crystal & space group & method & G-modulus [GPa] & E [GPa] & negative ratio of transverse to axial strain & ρ [g/cc] & bulk modulus under hydrostatic loading [GPa] & universal anisotropy index (5G_V/GR + KV/KR − 6) \\
\hline
Ca2Pd2Si & Fdd2 & DFT (r2SCAN) & 28.0 & 73.9 & 0.32 & 5.08 & 68.7 & 0.30 \\